{"compound": "2H-tungsten(IV) sulfide", "system": "titanium-on-tungsten substitution, 2H polytype, at the measured lattice, charge -2, atom: W with 6 S at 2.40 Å, 3.2 Å from the defect", "method": "r²SCAN ΔSCF", "remark": "such values missed their lab check, which had only other elements", "core-level W 4f binding-energy shift (relative to the perfect crystal) [eV]": -1.04, "initial-state part of the W 4f shift (relative to the perfect crystal) [eV]": -1.02, "final-state (screening) part of the W 4f shift (relative to the perfect crystal) [eV]": -0.02}